Simulation summary

polar orthorhombic (Pca21) HfO2 with La on 9.38% of the cation sites and V on 9.38% of the cation sites (stress-free, one quasi-random Hf26La3V3O64 cell, uniform polarization reversal through the tetragonal structure) was studied in LDA (remark: not checked against measurements; the polar phase is strongly distorted), where its energy of the switched state referenced to the as-built state, dopants staying on the same sites equals 19.0 meV per formula unit and its spontaneous polarization P<sub>s</sub> (half the switched charge along c) equals 41.7 μC/cm².